## monoclinic Al6Se7 [P2_1/m, monoclinic], +2% biaxial strain parallel to (100), zero out-of-plane strain
HSE06 hybrid DFT results
remark: doubtful: the step to a band edge, which was taken from another method's bands, may not hold here
computed minimum direct energy gap: 0.543 eV

## trigonal ordered Cs0.5Rb0.5Cl [P-3m1, trigonal], (0001)-plane biaxial strain: +1%
GW (G₀W₀@PBE) results
computed minimum direct energy gap: 7.619 eV